## 2H-Se<sub>2</sub>W, hydrogen interstitial defect next to the selenium vacancy, 2H, expt. lattice, q = +1, defect point group C_3v
DFT (PBEsol) results
⟨d(H–W)⟩ over 3 W neighbors of the defect H: 2.042 Å

## 2H-S<sub>2</sub>W, hydrogen interstitial defect, D<sub>3h</sub>-symmetric center with q = +1, 2H host with measured lattice constants
DFT (PBEsol) results
⟨d(H–W)⟩ over 3 W neighbors of the defect H: 1.851 Å